First-principles data

At the PBEsol level, wz-GaN:Ca,Zr with 12.5% Ca and 12.5% Zr as percentages of all cation sites (stress-free, one quasi-random Ga36Ca6Zr6N48 cell, single domain) (remark: the same calculation in r2SCAN+rVV10 missed its lab check) shows a 33 component of the piezoelectric strain tensor d of 9.9 pm/V, a 31 component of the piezoelectric strain tensor d of -4.1 pm/V, a 15 component of the piezoelectric strain tensor d of -4.0 pm/V and a piezoelectric strain coefficient d33,f of a laterally clamped film, along c of 6.16 pm/V.